Calculated properties

* gaseous GaMe2(NH3), name: amminedimethylgallium: binary-encounter-Bethe (BEB) theory on G0W0 levels//ωB97X-D3(BJ) (remark: not checked against measurements) electron energy at the peak of the ionization cross section 69 eV
* the reaction SiH3Cl* → SiH3* + Cl* on Si-terminated tetragonal WSi2(112) precovered with 9.6 CO per nm², 1.24 nm² cell: RPBE//rev-vdW-DF2 (remark: the surface itself rearranges; the layer rearranges into a lower form than its reference; an adsorbed state may be short-lived; the layer has a lower arrangement that the search missed; counts from the reactant's rearranged layer; the top may be too high, as its layer is in a higher form than the reactant's; the search may have missed a lower arrangement of the layer; may include a further rebuilding of the surface; the layer is metastable; the reactant is unbound in this method, so this means little) activation barrier from the adsorbed reactant 2.06 eV
* Cu2Al3 in P-3m1, interstitial Cl, having pushed one Cu off its site: r2SCAN + defect scattering theory (remark: not checked against measurements; less reliable, as a host atom has left its site) residual resistivity in the dilute limit (averaged over directions) 33.0 μΩ cm per at.%, residual resistivity in the dilute limit (along a) 29.8 μΩ cm per at.%, residual resistivity in the dilute limit (along c) 39.3 μΩ cm per at.%
* orthorhombic Hf0.5Zr0.5O2(100) film on an amorphous SiO2 substrate, Hf atom (bonded to 6 O at 1.99 to 2.31 Å; 5.5 Å from the defect's centre; 1.4 Å into the orthorhombic Hf0.5Zr0.5O2 from the interface) at an O vacancy with added 2 H (charge +4; 0.4 Å into the amorphous SiO2 from the interface) in a stack: r2SCAN ΔSCF on HSE06 geometries (remark: atoms' shifts narrowly missed their lab check; one small model of the interface; the alloy is an ordered stand-in; the passivant doesn't stay bonded at the defect; the frozen core made Hf's shifts 21% too large in test molecules) core-level Hf 4f binding-energy shift (relative to the mean line inside the orthorhombic Hf0.5Zr0.5O2 without the defect) 0.85 eV
* fluorinated rutile GeO2(110) (5.6 terminal F/nm², 5.6 bridging F/nm²) after replacement of 0.9 O/nm² with 2 F each, A = 1.07 nm² per surface cell: r2SCAN+rVV10 (remark: a rebuilt layer, which a real surface needn't reach; from a provisional projection; sensitive to the slab's thickness) mean ICOHP of the intact back bonds to O before the modification (surface Ge bonded to 1 F of the added atoms) -5.27 eV, mean ICOHP of the intact back bonds to O after the modification (surface Ge bonded to 1 F of the added atoms) -5.55 eV
* Co monomer on Ta(110) with a quarter of the first-layer atoms replaced by Ag: r2SCAN+rVV10 (remark: this method missed its lab check on metal adatoms; functionals disagree on its spin; the added element's arrangement is assumed) adsorption energy from the free atom (negative if bound) -4.233 eV
* Fe_3 on one layer of hexagonal BN (h-BN), lowest-energy structure found, unreacted with the surface: rev-vdW-DF2 (remark: the same calculation in r2SCAN+rVV10 missed its lab check) binding energy per atom against isolated adatoms (positive if bound) 1.70 eV, energy to detach one atom as an isolated adatom 2.60 eV, energy per atom relative to the bulk metal 3.03 eV, binding energy per atom against free atoms (positive if bound) 2.00 eV
* Sn atom migration along the coincidence-matched Rh(111)/TiN(111) heterointerface with Ti-terminated TiN, coincidence-site match of 16:13 surface cells, θ = 13.9°, TiN strain -0.4%, -0.4%: PBEsol (remark: the same calculation in r2SCAN missed its lab check; an idealized interface) energy of the substitutional Sn above the most stable state of Sn there 0.00 eV
* HZO in Pc, defect pair of the O vacancy and an Y-for-Hf substitution, polar orthorhombic phase, Hf and Zr in alternate (001) planes, charge 0, spin 1/2, on the O site with 2 Hf and 1 Zr at a mean 2.11 Å, about C1 symmetry, nucleus: Zr with 6 O at 2.03 to 2.22 Å, with the most spin: HSE06 (remark: the isotropic part lacks core polarization) axial ⁹¹Zr hyperfine coupling b (A∥ = a + 2b) -12.9 MHz
* bare TiSi2 (001) substrate (C54 phase), C atom (bonded to F, and to 2 Si and 2 Ti of the surface) of intact adsorbed CF, θ = 0.64 nm⁻²: r2SCAN ΔSCF on r2SCAN+rVV10 geometries (remark: not checked against measurements; the thin slab distorts; the surface is metastable, as it has a lower form; at best metastable, as a reacted form is lower) core-level C 1s binding-energy shift (relative to C bonded to 4 H in gaseous CH4, after adding the adsorbate-free surface's work function) -2.35 eV, initial-state part of the C 1s shift (relative to C bonded to 4 H in gaseous CH4, after adding the adsorbate-free surface's work function) 2.34 eV, final-state (screening) part of the C 1s shift (relative to C bonded to 4 H in gaseous CH4, after adding the adsorbate-free surface's work function) -4.69 eV
* gas-phase proton-transfer reaction W(CH3)6 + HCOOH → W(HCOO)(CH3)5 + CH4: transition-state theory with Eckart tunneling on ωB97M-V//ωB97X-D3(BJ) (remark: this method missed its lab check on rates) log10 of the reaction probability per collision (100 °C, high-pressure limit) -8.8, log10 of the reaction probability per collision (200 °C, high-pressure limit) -8.5, log10 of the reaction probability per collision (300 °C, high-pressure limit) -8.2, log10 of the reaction probability per collision (400 °C, high-pressure limit) -8.0
* 4H-silicon carbide, Ag interstitial, 4H polytype, charge 0, spin 1/2, about Cs symmetry, nucleus: Si with 4 C at 1.87 to 1.90 Å and 1 Si at 2.55 Å, 2.55 Å from the atom with the most spin, mean of 2 alike: DD-PBE0 on HSE06 geometries (remark: this charge is never the stable one; the isotropic part lacks core polarization) isotropic ²⁹Si hyperfine coupling a -30.2 MHz, axial ²⁹Si hyperfine coupling b (A∥ = a + 2b) -0.54 MHz
* A-type lanthana, migration of the B interstitial, path: the lowest for long-range travel within one plane, charge -1: HSE06 (remark: a change of spin could lower the barrier; a rival form or path lies close; not checked against measurements) migration volume (positive if pressure raises the barrier) -12.3 Å³
* GeSi3 in P-4m2, Mg interstitial, atomically ordered alloy: DD-RSH-CAM (remark: a lower state may be missing; a less sure level; may be too deep; this method missed its lab check) transition level below conduction band (+2/+1) 0.23 eV
* clean (110) surface of molybdenum, one impact of a neutral 50 eV Ar atom, normally incident, offset 0.1 Å from the centre of the widest interatomic gap at the top, straight-line path 1.56 Å from an outermost Mo and 1.72 Å from a second outermost Mo, T_s = 0 K: RPBE on r2SCAN geometries (remark: not checked against measurements; a longer run might end differently; one trajectory, not a mean) lasting energy change (of the relaxed slab and whatever left it, at rest, over the untouched slab and the free projectile) 2.77 eV
* (100) surface of HfF4 with one extra HfF4 unit, reaction Hf* + 4 F* + CH3OH(g) → HfF3(OCH3)(g) + HF(g) at the added Hf atom (originally bonded to 6 F), A = 1.52 nm² per surface cell: ωB97M-V//r2SCAN+rVV10 (remark: r2SCAN+rVV10 missed its lab check on which materials etch) overall reaction energy per atom removed 2.50 eV
* OH adsorbed on GaN(10-10), with one OH on each top Ga and one H on each top N, coverage 1.01 per nm², reacted: OH2 (with H from the surface, unbound): r2SCAN+rVV10 (remark: not checked against measurements; other products may be lower) reactive adsorption energy from the gas (negative if exothermic) -1.13 eV
* amorphous In-Ga-Zn oxide (In:Ga:Zn = 2:1:3), O atom (neighbours Ga at 1.87 Å (which has 4 O), In at 2.22 Å (5 O), In at 2.22 Å (5 O), In at 2.23 Å (6 O)), defect-free, quenched sample 3, 1 eV broadening, energy scale calibrated to ZnO's measured peak: r2SCAN with half a core hole (remark: not checked against measurements; a learned potential made the glass) peak cross-section of the O K-edge absorption (1st of 4 peaks) 0.94 Mb, peak cross-section of the O K-edge absorption (2nd of 4 peaks) 1.03 Mb, peak cross-section of the O K-edge absorption (3rd of 4 peaks) 0.90 Mb, peak cross-section of the O K-edge absorption (4th of 4 peaks) 0.45 Mb
* S-substituted monoclinic HfO2(-111) (0.8 S/nm² on O sites, starting from the bare surface), recoil ejection of S from the surface, outermost S atom with 3 S-Hf bonds to the surface, 8.819 eV recoil along the outward surface normal, 1.31 nm² cell, 0 K, single trajectory: r2SCAN molecular dynamics force pulling the S back (at 7.54 fs) 3.37 eV/Å, force pulling the S back (at 15.91 fs) 4.22 eV/Å, force pulling the S back (at 24.18 fs) 3.79 eV/Å, force pulling the S back (at 36.7 fs) 2.34 eV/Å, force pulling the S back (at 52.91 fs) 0.89 eV/Å, force pulling the S back (at 70.91 fs) 0.59 eV/Å
* a-In–Ga–Zn–O with cation ratio In:Ga:Zn = 5:1:6, Zn atom (bonded to 4 O; 2.41 Å from the defect) at interstitial H (charge -1; as a hydroxyl; nearest metals Zn at 2.4 Å, In at 2.4 Å, Zn at 2.4 Å, In at 2.5 Å and Zn at 2.9 Å): HSE06 on r2SCAN geometries (remark: such values missed their lab check; a learned potential made the glass; the structure isn't a minimum in HSE06; it may ionize in a larger cell; metals trap two of the electrons, and in HSE06 such forms are almost never as stable as charge +1) quadrupole coupling C_Q of ⁶⁷Zn -19.6 MHz
* reaction NiCl2* → NiCl* + Cl* on Al/Ni-terminated NiAl(110) precovered with 7.5 Cl per nm², lateral cell area: 0.94 nm²: RPBE//rev-vdW-DF2 (remark: an adsorbed state may be short-lived; the saddle has no imaginary mode on a rigid slab; the layer rearranges into a higher form than its reference, and a lower one may exist) activation barrier from the adsorbed reactant 0.12 eV
* tungsten mononitride in Pm-3m, V_W–B complex, 3 N around B, vacancy creation plus B insertion, α-boron and elemental W reservoirs: RPBE on rescaled r2SCAN geometries (remark: not checked against measurements) solution energy (without zero-point energy) 2.74 eV
* cubic yttria, Bi-for-Y substitution, charge -1, spin 1/2, on the Y site with 6 O at a mean 2.28 Å, about C3 symmetry, nucleus: Y with 6 O at 2.24 to 2.34 Å, 3.74 Å from the atom with the most spin, mean of 3 alike: DD-PBE0 on HSE06 geometries (remark: this charge is never the stable one; the isotropic part lacks core polarization) isotropic ⁸⁹Y hyperfine coupling a -0.69 MHz, axial ⁸⁹Y hyperfine coupling b (A∥ = a + 2b) -0.59 MHz
* Si(100)-2×1 surface saturated with H–Si–Si–NH2 dimers, all oriented the same way within a row, F atom (bonded to B; one of 3 alike) of intact adsorbed BF3, θ = 0.85 nm⁻²: r2SCAN+rVV10 bond length F-B 1.39 Å, height above the adsorbate-free surface's top heavy atom -0.4 Å